Computed values

## a free-standing (-111) film of 5 cation layers cut from monoclinic (P21/c) HfO2, 2×1 cell, bare
r²SCAN+rVV10 results
remark: this method missed its lab check
deviation of the cation interplanar spacing d_1,2 from its bulk value (planes indexed from the surface, averaged over the two film surfaces): 0.5 %
deviation of the cation interplanar spacing d_2,3 from its bulk value (planes indexed from the surface, averaged over the two film surfaces): 0.2 %

## Pca2_1 Hf$_{0.5}$Zr$_{0.5}$O$_2$ (001) slab in vacuum (3 cation layers), [001] polar axis, Hf and Zr on alternating atomic planes, adsorption of 2 H$_2$O per face plus transfer of 1 H⁺ from the positive to the negative face in each 26 Å² cell
r²SCAN+rVV10 results
remark: not checked against measurements
interlayer relaxation between cation layers 1 and 2 relative to the bulk (numbered from the positive polar surface): 0.2 %
interlayer relaxation between cation layers 2 and 3 relative to the bulk (numbered from the positive polar surface): -0.8 %

## a free-standing (001) film of 2 cation layers cut from polar orthorhombic (Pca21) ZrO2, polar axis c, with 1 × (OH⁻ added on the positive face and H⁺ added on the negative face) per 27 Å² cell
r²SCAN+rVV10 results
remark: not checked against measurements; it may have no barrier to the lower form; only metastable
interlayer relaxation between cation layers 1 and 2 relative to the bulk (numbered from the positive polar surface): -6.1 %